Crystal & System & Method & Remark & E$_{TS}$ − E(separately adsorbed products) [eV] \\
\hline
cleavage of SiH* to H* + Si* on Ru(0001) with a preadsorbed F adlayer of areal density 11.8 nm⁻² & lateral cell area: 1.02 nm² & optB88-vdW//rev-vdW-DF2 & the same calculation in rev-vdW-DF2 missed its lab check on clean surfaces' barriers; only an estimate, as no saddle converged & 0.58 \\